First-principles data

* Co₃NiPt₄ intermetallic in I4/mmm: DFT (r2SCAN) mean Co Bader volume 9.9 Å^3, mean Ni Bader volume 10.2 Å^3, mean Pt Bader volume 16.6 Å^3